{"compound": "TaNbO4", "space_group": "I41/a, no. 88", "method": "r²SCAN", "heat of formation [eV per atom]": -2.82}
{"compound": "AgIn2AsSe2", "space_group": "Cc, no. 9", "method": "r²SCAN", "heat of formation [eV per atom]": -0.47}
{"compound": "Ti3PtC", "space_group": "Imma, no. 74", "method": "r²SCAN", "heat of formation [eV per atom]": -0.94}
{"compound": "CsPd5As3", "space_group": "Cmcm, no. 63", "method": "r²SCAN", "heat of formation [eV per atom]": -0.46}
{"compound": "NaLaSb", "space_group": "P63/mmc, no. 194", "method": "r²SCAN", "heat of formation [eV per atom]": -0.87}
{"compound": "LaSc7Cr8Te8O48", "space_group": "P-1", "method": "r²SCAN+U", "heat of formation [eV per atom]": -2.32}
{"compound": "Mg2Cd3Se5", "space_group": "Cmc21, no. 36", "method": "r²SCAN+rVV10", "heat of formation [eV per atom]": -1.01}
{"compound": "10H-ZnS", "space_group": "P63mc, no. 186", "method": "r²SCAN", "heat of formation [eV per atom]": -0.98, "experimental value": "ZnS (sphalerite, F-43m): formation enthalpy = -204.1 kJ/mol, or -1.058 eV/atom"}
{"compound": "KHoTe2", "space_group": "R-3m, no. 166", "method": "r²SCAN+rVV10", "heat of formation [eV per atom]": -1.65}
{"compound": "Ba24Bi15NbO64", "space_group": "R3m, no. 160", "method": "r²SCAN", "heat of formation [eV per atom]": -1.99}
{"compound": "MgIn2Te4", "space_group": "R-3m, no. 166", "method": "r²SCAN+rVV10", "heat of formation [eV per atom]": -0.60}
{"compound": "TlSe-type InGaTe2", "method": "r²SCAN", "heat of formation [eV per atom]": -0.36}
{"compound": "FeCuSb", "space_group": "P4/nmm", "method": "r²SCAN", "heat of formation [eV per atom]": 0.04}
{"compound": "Mg2Ir5SiB2", "space_group": "P4/mbm, no. 127", "method": "PBEsol", "heat of formation [eV per atom]": -0.60}
{"compound": "Sr7Cu16MgO24", "space_group": "Cm, no. 8", "method": "r²SCAN+U", "heat of formation [eV per atom]": -1.54}
{"compound": "BaGeSi3O9", "space_group": "P-6c2", "method": "r²SCAN+rVV10", "heat of formation [eV per atom]": -2.92}
{"compound": "Cu2MgGeTe4", "space_group": "I-42m, no. 121", "method": "r²SCAN", "heat of formation [eV per atom]": -0.34}
{"compound": "LiAg7Ga8O16", "space_group": "P1, no. 1", "method": "r²SCANh", "heat of formation [eV per atom]": -1.46}
{"compound": "ScSi2", "space_group": "Cmcm", "method": "r²SCAN", "heat of formation [eV per atom]": -0.51}
{"compound": "CsBiSiS4", "space_group": "P21/c, no. 14", "method": "r²SCAN", "heat of formation [eV per atom]": -0.95}
{"compound": "ZnTi4N3", "space_group": "P63/mmc, no. 194", "method": "r²SCAN", "heat of formation [eV per atom]": -1.56}
{"compound": "Pd2PtCu", "space_group": "Cmmm, no. 65", "method": "r²SCAN", "heat of formation [eV per atom]": -0.10}
{"compound": "BiCdO3", "space_group": "R3", "method": "r²SCAN", "heat of formation [eV per atom]": -1.15}
{"compound": "CaBiO3", "space_group": "R3", "method": "r²SCAN+rVV10", "heat of formation [eV per atom]": -2.06}
{"compound": "TiTa3C4", "space_group": "Pm-3m", "method": "r²SCAN", "heat of formation [eV per atom]": -0.81}
{"compound": "CuMg2InS4", "space_group": "I-42m, no. 121", "method": "r²SCAN", "heat of formation [eV per atom]": -1.14}
{"compound": "Li3GdI3Br3", "space_group": "Cm, no. 8", "method": "r²SCAN+rVV10", "heat of formation [eV per atom]": -1.65}
{"compound": "MgHg4O5", "space_group": "I-4m2", "method": "r²SCAN+rVV10", "heat of formation [eV per atom]": -0.77}
{"compound": "CuCd2BSe4", "space_group": "I-42m, no. 121", "method": "r²SCAN+rVV10", "heat of formation [eV per atom]": -0.39}
{"compound": "TiTaMo", "space_group": "I4mm, no. 107", "method": "r²SCAN", "heat of formation [eV per atom]": -0.07}
{"compound": "wurtzite BeO", "method": "HSEsol", "heat of formation [eV per atom]": -2.95, "experimental value": "formation enthalpy = -598.7 kJ/mol (bromellite, 298 K)"}
{"compound": "BeP2", "space_group": "C2/c, no. 15", "method": "HSE06", "heat of formation [eV per atom]": -0.41}